Simulation summary

formula; space group; system; method; remark; ⁵⁹Co nuclear quadrupole coupling constant [MHz]
zinc-blende SiGe; F-43m; cobalt substitutional on silicon (CoSi), an ordered alloy, charge 0, spin 1/2, about C3v symmetry, nucleus: Co with 4 Ge at 2.35 to 2.40 Å, part of the defect and with the most spin; r²SCAN on HSE06 geometries; "not checked against measurements; may be spin-contaminated"; -53.7